First-principles data

C3Na3O9Y (Ama2, #40) by r2SCAN => √⟨u_a²⟩ of Na at 298 K 0.131 angstrom, u_rms(Na) along b at 298 K 0.097 angstrom, u_rms of Na along c at 298 K 0.124 angstrom, √⟨u_a²⟩ of Y at 298 K 0.076 angstrom, u_rms(Y) along b at 298 K 0.072 angstrom, u_rms of Y along c at 298 K 0.079 angstrom
chromium oxide (CrO3) (P2_1/c, #14) by r2SCAN+rVV10 => √⟨u_a²⟩ of Cr at 298 K 0.150 angstrom, u_rms(Cr) along b at 298 K 0.173 angstrom, u_rms of Cr along c at 298 K 0.146 angstrom, √⟨u_a²⟩ of O at 298 K 0.181 angstrom, u_rms(O) along b at 298 K 0.209 angstrom, u_rms of O along c at 298 K 0.174 angstrom
AlPSSe3 (P1, #1) by r2SCAN+rVV10 => √⟨u_a²⟩ of Se at 298 K 0.104 angstrom, u_rms(Se) along b at 298 K 0.117 angstrom, u_rms of Se along c at 298 K 0.123 angstrom, √⟨u_a²⟩ of S at 298 K 0.120 angstrom, u_rms(S) along b at 298 K 0.101 angstrom, u_rms of S along c at 298 K 0.098 angstrom
Cu2Ga2SSe3 (C2, #5) by r2SCAN => √⟨u_a²⟩ of Se at 298 K 0.094 angstrom, u_rms(Se) along b at 298 K 0.092 angstrom, u_rms of Se along c at 298 K 0.091 angstrom, √⟨u_a²⟩ of S at 298 K 0.089 angstrom, u_rms(S) along b at 298 K 0.092 angstrom, u_rms of S along c at 298 K 0.093 angstrom
silver zinc manganese selenide (AgZn2MnSe4) (I-42m, #121) by r2SCAN => u_rms of Ag along c at 298 K 0.138 angstrom, rms thermal displacement of Ag atoms normal to the c axis at 298 K 0.177 angstrom, u_rms of Zn along c at 298 K 0.134 angstrom, rms thermal displacement of Zn atoms normal to the c axis at 298 K 0.139 angstrom, u_rms of Mn along c at 298 K 0.109 angstrom, rms thermal displacement of Mn atoms normal to the c axis at 298 K 0.139 angstrom
Cs2Mo3O12Se (P6_3, #173) by r2SCAN => u_rms of O along c at 298 K 0.123 angstrom, rms thermal displacement of O atoms normal to the c axis at 298 K 0.111 angstrom
BiMnIn2S6 (P21/m) by r2SCAN+rVV10 => √⟨u_a²⟩ of Bi at 298 K 0.111 angstrom, u_rms(Bi) along b at 298 K 0.107 angstrom, u_rms of Bi along c at 298 K 0.135 angstrom, √⟨u_a²⟩ of Mn at 298 K 0.189 angstrom, u_rms(Mn) along b at 298 K 0.105 angstrom, u_rms of Mn along c at 298 K 0.113 angstrom
KO12P3Sn4 (R3c, #161) by r2SCAN => u_rms of K along c at 298 K 0.132 angstrom, rms thermal displacement of K atoms normal to the c axis at 298 K 0.122 angstrom, u_rms of Sn along c at 298 K 0.134 angstrom, rms thermal displacement of Sn atoms normal to the c axis at 298 K 0.129 angstrom, u_rms of P along c at 298 K 0.111 angstrom, rms thermal displacement of P atoms normal to the c axis at 298 K 0.109 angstrom
BiSb3Te6 (Cm, #8) by r2SCAN+rVV10 => √⟨u_a²⟩ of Bi at 298 K 0.135 angstrom, u_rms(Bi) along b at 298 K 0.107 angstrom, u_rms of Bi along c at 298 K 0.120 angstrom, √⟨u_a²⟩ of Sb at 298 K 0.144 angstrom, u_rms(Sb) along b at 298 K 0.113 angstrom, u_rms of Sb along c at 298 K 0.121 angstrom
SrAu2F8 (I422) by r2SCAN => u_rms of Sr along c at 298 K 0.108 angstrom, rms thermal displacement of Sr atoms normal to the c axis at 298 K 0.121 angstrom, u_rms of Au along c at 298 K 0.129 angstrom, rms thermal displacement of Au atoms normal to the c axis at 298 K 0.109 angstrom, u_rms of F along c at 298 K 0.162 angstrom, rms thermal displacement of F atoms normal to the c axis at 298 K 0.151 angstrom
gallium aluminum arsenide (GaAl2As3) (Cc, #9) by r2SCAN => √⟨u_a²⟩ of As at 298 K 0.083 angstrom, u_rms(As) along b at 298 K 0.083 angstrom, u_rms of As along c at 298 K 0.083 angstrom
BaPd(PO4)2 (C2/m) by r2SCAN => √⟨u_a²⟩ of P at 298 K 0.069 angstrom, u_rms(P) along b at 298 K 0.065 angstrom, u_rms of P along c at 298 K 0.070 angstrom, √⟨u_a²⟩ of O at 298 K 0.101 angstrom, u_rms(O) along b at 298 K 0.102 angstrom, u_rms of O along c at 298 K 0.092 angstrom
copper manganese gallium selenide (CuMnGaSe3) (Cm, #8) by r2SCAN => √⟨u_a²⟩ of Ga at 298 K 0.107 angstrom, u_rms(Ga) along b at 298 K 0.107 angstrom, u_rms of Ga along c at 298 K 0.111 angstrom, √⟨u_a²⟩ of Se at 298 K 0.105 angstrom, u_rms(Se) along b at 298 K 0.109 angstrom, u_rms of Se along c at 298 K 0.108 angstrom
AgAlTe2 (Pmn21) by r2SCAN+rVV10 => √⟨u_a²⟩ of Ag at 298 K 0.202 angstrom, u_rms(Ag) along b at 298 K 0.193 angstrom, u_rms of Ag along c at 298 K 0.196 angstrom, √⟨u_a²⟩ of Al at 298 K 0.129 angstrom, u_rms(Al) along b at 298 K 0.125 angstrom, u_rms of Al along c at 298 K 0.128 angstrom
AsGaGeS (P3m1, #156) by r2SCAN+rVV10 => u_rms of Ga along c at 298 K 0.125 angstrom, rms thermal displacement of Ga atoms normal to the c axis at 298 K 0.098 angstrom, u_rms of Ge along c at 298 K 0.124 angstrom, rms thermal displacement of Ge atoms normal to the c axis at 298 K 0.095 angstrom, u_rms of As along c at 298 K 0.118 angstrom, rms thermal displacement of As atoms normal to the c axis at 298 K 0.100 angstrom
SrBi2SnS6 (R3) by r2SCAN+rVV10 => u_rms of Sr along c at 298 K 0.133 angstrom, rms thermal displacement of Sr atoms normal to the c axis at 298 K 0.127 angstrom, u_rms of Bi along c at 298 K 0.121 angstrom, rms thermal displacement of Bi atoms normal to the c axis at 298 K 0.122 angstrom, u_rms of Sn along c at 298 K 0.110 angstrom, rms thermal displacement of Sn atoms normal to the c axis at 298 K 0.104 angstrom
AgCuCdGeSe4 (I-4) by r2SCAN+rVV10 => u_rms of Ge along c at 298 K 0.104 angstrom, rms thermal displacement of Ge atoms normal to the c axis at 298 K 0.104 angstrom, u_rms of Se along c at 298 K 0.122 angstrom, rms thermal displacement of Se atoms normal to the c axis at 298 K 0.125 angstrom
barium niobium tungsten nitride (Ba2NbWN5) (Cmc2_1, #36) by r2SCAN => √⟨u_a²⟩ of W at 298 K 0.058 angstrom, u_rms(W) along b at 298 K 0.071 angstrom, u_rms of W along c at 298 K 0.071 angstrom, √⟨u_a²⟩ of N at 298 K 0.087 angstrom, u_rms(N) along b at 298 K 0.093 angstrom, u_rms of N along c at 298 K 0.091 angstrom
zinc manganese tin oxide (ZnMn2SnO6) (R3, #146) by r2SCAN+U => u_rms of Zn along c at 298 K 0.091 angstrom, rms thermal displacement of Zn atoms normal to the c axis at 298 K 0.077 angstrom, u_rms of Mn along c at 298 K 0.068 angstrom, rms thermal displacement of Mn atoms normal to the c axis at 298 K 0.065 angstrom, u_rms of Sn along c at 298 K 0.067 angstrom, rms thermal displacement of Sn atoms normal to the c axis at 298 K 0.059 angstrom
barium indium gallium sulfide (Ba2InGaS5) (Cmc2_1, #36) by r2SCAN+rVV10 => √⟨u_a²⟩ of Ba at 298 K 0.088 angstrom, u_rms(Ba) along b at 298 K 0.117 angstrom, u_rms of Ba along c at 298 K 0.113 angstrom, √⟨u_a²⟩ of In at 298 K 0.092 angstrom, u_rms(In) along b at 298 K 0.133 angstrom, u_rms of In along c at 298 K 0.107 angstrom
chromium zirconium oxide (Cr2ZrO8) (Pmn2_1, #31) by r2SCAN => √⟨u_a²⟩ of O at 298 K 0.159 angstrom, u_rms(O) along b at 298 K 0.185 angstrom, u_rms of O along c at 298 K 0.189 angstrom
SrSn3S4 (Pm) by r2SCAN+rVV10 => √⟨u_a²⟩ of S at 298 K 0.115 angstrom, u_rms(S) along b at 298 K 0.100 angstrom, u_rms of S along c at 298 K 0.108 angstrom
Ag2BaS4Si (I222, #23) by r2SCAN => √⟨u_a²⟩ of Ag at 298 K 0.130 angstrom, u_rms(Ag) along b at 298 K 0.162 angstrom, u_rms of Ag along c at 298 K 0.231 angstrom, √⟨u_a²⟩ of Ba at 298 K 0.121 angstrom, u_rms(Ba) along b at 298 K 0.116 angstrom, u_rms of Ba along c at 298 K 0.104 angstrom
CoCu4Ge2S7 (C2, #5) by r2SCAN => √⟨u_a²⟩ of Cu at 298 K 0.116 angstrom, u_rms(Cu) along b at 298 K 0.115 angstrom, u_rms of Cu along c at 298 K 0.115 angstrom, √⟨u_a²⟩ of Co at 298 K 0.094 angstrom, u_rms(Co) along b at 298 K 0.093 angstrom, u_rms of Co along c at 298 K 0.093 angstrom